Simulation summary

[vdW-DF2] GeH4 adsorbed on bare RuAl(110), coverage 1.00 per nm², reacted: split into GeH2 (on Ru) and 2 × H (on Ru), 2 Ge-H bonds opened (remark: the same calculation in r2SCAN+rVV10 missed its lab check): reactive adsorption energy relative to the gas-phase molecule (negative = exothermic) = -1.82 eV
[scalar-relativistic ωB97M-V] single gas-phase pair of neutral Cu and Pt atoms, lowest-lying state found, measured from the free-atom dissociation limit (remark: not checked against measurements): potential energy of interaction with the atoms 0.8 Å apart = 446.5 eV, potential energy of interaction with the atoms 0.9 Å apart = 266.8 eV
[ωB97M-V//ωB97X-D3(BJ)] gas-phase cleavage of the Y⁺–S bond in YS⁺ to give Y⁺ and S (remark: not checked against measurements; a ground state's spin is unsure; spin-contaminated): ΔE of dissociation at 0 K = 5.05 eV
[r2SCAN+rVV10] TMGa adsorbed on the clean Ni(111) surface, coverage 1.20 per nm², reacted: split into GaCH3 (on Ni) and 2 × CH3 (on Ni), 2 Ga-C bonds opened: nonlocal vdW term of the adsorption energy = -0.62 eV